Calculated properties

Crystal & Space group & System & Functional & Frequency of the lowest Γ-point optical mode (negative values denote imaginary frequencies) [1/cm] \\
\hline
Bi1 O2 Y2 & #139 & uniaxial [100] strain of +4.5%, laterally clamped & HISS & 47.72 \\